crystal & system & method & interatomic distance of the newly created N-C bond in the reaction product [Å] & interatomic distance of the newly created H-C bond in the reaction product [Å] \\
\hline
otherwise H-covered diamond(110) & reaction NH3(g) → NH2* + H* (dissociative adsorption) at two bonded surface atoms (bare C and bare C), 1.07 nm² cell & r²SCAN+rVV10 & 1.48 & 1.09 \\